{"compound": "β-Si3N4", "space_group": "P63/m", "system": "(0001) surface, 7.3 Å film", "method": "DFT (PBE)", "remark": "doubtful: it includes the strain energy of another functional's geometry", "specific surface energy [J/m2]": 2.72, "lab value": "Si3N4 (phase not stated): mean surface energy = 1.8 J/m² (clean powder surface)"}